First-principles data

| crystal | symmetry | system | method | average outward displacement of the defect's nearest neighbors [Å] | largest displacement of a host atom [Å] |
|---|---|---|---|---|---|
| Se | P212121 | neutral Se vacancy (site 2 of 4), 32-atom cell | r²SCAN+D3(BJ) | -0.738 | 1.151 |
| LaRhAsO | P4/nmm, #129 | neutral Rh-site vacancy, supercell of 32 atoms | DFT-r2SCAN | -0.146 | 0.153 |
| In2Ga2P3As | Amm2 | neutral P vacancy (site 2 of 2), 32-atom cell | DFT-r2SCAN | -0.115 | 0.487 |
| ordered Cd0.5Zn0.5Se0.5Te0.5 | I2_12_12_1, #24 | neutral Te-site vacancy (site 1 of 2), supercell of 32 atoms | DFT-HSE06 | -0.245 | 0.868 |
| SrSb2Se4 | Fdd2, #43 | neutral Sr-site vacancy, supercell of 28 atoms | DFT-r2SCAN | 0.014 | 0.671 |
| ordered Mg0.4Cd0.6S0.8Te0.2 | R3m, #160 | neutral Mg-site vacancy (next to 1 S and 3 Te), supercell of 40 atoms | DFT-r2SCAN | -0.206 | 0.231 |
| TlPdF3 | Pm-3m, #221 | neutral Pd-site vacancy, supercell of 40 atoms | DFT-r2SCAN | 0.176 | 0.176 |
| WMo11 | Immm, #71 | neutral Mo-site vacancy (site 3 of 5), supercell of 24 atoms | DFT-r2SCAN | -0.016 | 0.020 |
| B5SbAs4 | R3m, #160 | neutral B-site vacancy (site 3 of 5), supercell of 30 atoms | DFT-PBEsol | -0.048 | 0.057 |
| Mg2Au9Ag | P4/mmm, #123 | neutral Ag-site vacancy, supercell of 48 atoms | DFT-r2SCAN | -0.056 | 0.068 |
| Rb2ZrClBr5 | I4mm, #107 | neutral Cl-site vacancy, supercell of 36 atoms | DFT-r2SCAN | 0.313 | 0.313 |
| Ga2Al2NP3 | P3m1 | neutral N-on-Al antisite (next to 4 P), 32-atom cell | DFT-r2SCAN | -0.223 | 0.313 |
| TaNi | P4/mmm | neutral Ni vacancy, 32-atom cell | DFT-r2SCAN | -0.005 | 0.119 |
| Ba2Rh | P-3m1, #164 | neutral Rh-site vacancy, supercell of 27 atoms | DFT-r2SCAN | 0.141 | 0.146 |
| In3Al3P2Sb4 | P1, #1 | neutral Al-on-In antisite (next to 4 Sb), supercell of 24 atoms | DFT-r2SCAN | -0.112 | 0.128 |
| Pd3Au7 | C2/m | neutral Au-on-Pd antisite (next to 10 Au and 2 Pd), 30-atom cell | DFT-r2SCAN | 0.018 | 0.040 |
| CrMnNi6 | P4/mmm, #123 | neutral Ni-site vacancy (next to 4 Mn and 8 Ni), supercell of 32 atoms | DFT-r2SCAN | -0.017 | 0.082 |
| Pt9ZnIn2 | P4/mmm, #123 | neutral Pt-site vacancy (site 1 of 4), supercell of 24 atoms | DFT-r2SCAN | -0.046 | 0.072 |
| ordered ScHf0.5Zr2Ti0.5 | P4/mmm, #123 | neutral Sc-site vacancy (next to 4 Hf and 8 Zr), supercell of 32 atoms | DFT-r2SCAN | 0.003 | 0.042 |
| AuInSb | F-43m, #216 | neutral Sb-site vacancy, supercell of 48 atoms | DFT-r2SCAN | 0.145 | 0.347 |
| ordered Mg0.25Zn0.75S0.5Te0.5 | Pm, #6 | neutral Mg-on-Zn antisite (site 1 of 3), supercell of 32 atoms | DFT-r2SCAN | 0.091 | 0.148 |
| PtPdAgGa | P4mm | neutral Ag-on-Pt antisite, 32-atom cell | DFT-r2SCAN | 0.013 | 0.057 |
| Ag3Cu4 | P1, #1 | neutral Ag-site vacancy (next to 5 Ag and 7 Cu), supercell of 35 atoms | DFT-r2SCAN | -0.057 | 0.111 |
| LaScNi10 | Pmmm | neutral La-on-Ni antisite (site 1 of 5), 24-atom cell | DFT-r2SCAN | 0.090 | 0.545 |
| URuAl | P-62m, #189 | neutral Ru-site vacancy (next to 6 Al and 3 U), supercell of 27 atoms | DFT-PBEsol | -0.123 | 0.416 |
| Zr4GeP2 | P2_1/m, #11 | neutral Zr-site vacancy (next to 2 Ge and 2 P), supercell of 28 atoms | DFT-r2SCAN | -0.121 | 0.172 |
| Y5Rh2Pd | Fmmm, #69 | neutral Pd-site vacancy, supercell of 32 atoms | DFT-r2SCAN | 0.063 | 0.136 |
| Co9B2Si4 | I-42m, #121 | neutral Si-site vacancy, supercell of 30 atoms | DFT-r2SCAN | -0.056 | 0.398 |
| Ba3Ti4O9 | R-3m, #166 | neutral Ti-site vacancy (site 2 of 2), supercell of 32 atoms | DFT-r2SCAN | 0.190 | 0.242 |
| CuBSSe | I2_12_12_1, #24 | neutral Cu-site vacancy, supercell of 32 atoms | DFT-r2SCAN | -0.090 | 0.131 |
| In5Ga2P5As2 | Cm | neutral As vacancy (next to 3 Ga and 1 In), 42-atom cell | DFT-r2SCAN | -0.153 | 0.707 |
| ordered Mg0.5Zn1.5LaIn2 | P-4m2, #115 | neutral Zn-on-In antisite (site 1 of 3), supercell of 30 atoms | DFT-r2SCAN | -0.143 | 0.147 |